Compound	Symmetry	Case	Theory	Formation energy per atom [eV per atom]	measured
AlZr2Se6	P-1	-	r²SCAN+rVV10	-1.30	-
SbO2	P-1	-	r2SCAN	-1.42	Sb2O4 (phase not stated): formation enthalpy = -907.5 kJ/mol (298 K)
KCo3Ru4O12	Im-3	-	r2SCAN	-1.24	-
Y2O2(O2)	C2/m	-	r²SCANh	-3.18	-
FeZrF6	P-1	-	r²SCAN+U	-3.47	-
Mg5CrAs4	P-3m1	-	r²SCAN+rVV10	-0.41	-
Ti4CoIr	P4/mmm	-	r2SCAN	-0.51	-
NdMo2O7	Cmcm	-	r2SCAN	-2.54	-
MgAlPO	Pca21	-	r²SCAN+rVV10	-1.76	-
Ba2NiPdO5	P2/m	-	r²SCAN+U	-1.85	-
GeSe	R-3m	no spin	r²SCAN+rVV10	-0.24	GeSe (Pnma): formation enthalpy = -50.3 kJ/mol, or -0.26066 eV/atom (298.15 K)
Ni2Mo3Cl14	P1	-	r²SCAN+U+rVV10	-1.16	-
ZnAu3GaSe4	P1	-	r²SCAN+rVV10	-0.28	-
ZnSn2SiO5	P21	-	r²SCAN+rVV10	-1.96	-
BiNbSe4	P2/c	-	r²SCAN+rVV10	-0.63	-
VNi6Al	P4/mmm	-	r2SCAN	-0.35	-
HfRu5Cu2	P-6m2	-	r2SCAN	0.01	-
ordered PdSe0.5S0.5	P-4	-	r²SCAN+rVV10	-0.41	-
KGd4H3Br8	Pm	-	r2SCAN	-1.71	-
Ga2Sn2O3	P1	-	r²SCAN+rVV10	-1.48	-
Be4SnS4	Pm	ISPIN = 1	r²SCAN+rVV10	-0.95	-
Sr3Ti2VN6	P21/m	-	PBEsol	-1.38	-
HfIrSiTe6	R-3m	-	r²SCAN+rVV10	-0.42	-
V2MnH6	I4/mmm	-	r2SCAN	-0.22	-